Simulation summary

[r2SCAN+rVV10] Sb(0001) on Li-ended LiAlO2(101) (γ-LiAlO2 structure) (remark: this method failed a lab check: a work of adhesion's change between two substrates): work of separation = 0.230 J/m², work of adhesion (at most twice the metal's surface energy) = 0.233 J/m², contact angle = 103 degrees
[r2SCAN+rVV10] TlBiS₂(101̄4) grown on Ge(110), fit 2: work of separation = 0.846 J/m², shortest distance across = 2.27 Å, interface dipole = -0.440 eV
[r2SCAN+rVV10] Au(111) grown on Zr₃AlN(001): work of separation = 3.28 J/m², shortest distance across = 2.44 Å, contact potential = 1.36 eV
[r2SCAN+rVV10] K₂PtCl₆(110) grown on Si(110), fit 2: work of separation = 0.804 J/m², shortest distance across = 2.13 Å, interface dipole = 0.816 eV
[r2SCAN+rVV10] monoclinic Ga₂O₃(100) grown on trigonal Si₃N₄(101̄0): work of separation = 1.69 J/m², shortest distance across = 1.64 Å, interface dipole = 0.198 eV
[r2SCAN+rVV10] Pnnm PtGe2(110) on P4/nmm LaCuOS(001) (remark: this method failed a lab check: work of separation): work of separation = 1.35 J/m²
[r2SCAN+rVV10] MgF₂(100) grown on Sr₄P₂O(101): work of separation = 0.819 J/m², shortest distance across = 2.39 Å, interface dipole = 2.34 eV
[r2SCAN+rVV10] Ba₂ZrO₄(110) grown on CaCd₂Sb₂(101̄1): work of separation = 0.731 J/m², shortest distance across = 2.17 Å, interface dipole = -1.27 eV
[r2SCAN+rVV10] InAs(110) grown on Si(110), fit 2: work of separation = 1.66 J/m², shortest distance across = 2.36 Å, interface dipole = -0.654 eV
[r2SCAN+rVV10] Pm-3m NbRh3(110) on C2/m Al2O3(100) (remark: this method failed a lab check: work of separation): work of separation = 1.28 J/m²
[r2SCAN+rVV10] LaSe(100) grown on InTe(100): work of separation = 1.60 J/m², shortest distance across = 3.35 Å, contact potential = -2.15 eV
[r2SCAN+rVV10] ZnTe(110) grown on Mg₂PN₃(100): work of separation = 0.424 J/m², shortest distance across = 1.93 Å, interface dipole = 0.951 eV
[r2SCAN+rVV10] P63/mmc MnBi(10-10) on I4/mmm SrGa4(101): work of separation = 1.42 J/m², shortest distance across = 2.72 Å, contact potential = 0.276 eV
[r2SCAN+rVV10] InI(001) grown on hexagonal MoTe₂(0001), fit 2: work of separation = 0.287 J/m², shortest distance across = 3.65 Å, interface dipole = 0.162 eV
[r2SCAN+rVV10] Tb(0001) grown on Dy(0001): work of separation = 2.51 J/m², shortest distance across = 3.51 Å, contact potential = 0.00664 eV
[r2SCAN+rVV10] RbO(011) grown on TiO₂(100) (P4₂/mnm): work of separation = 0.588 J/m², shortest distance across = 2.77 Å, interface dipole = -3.70 eV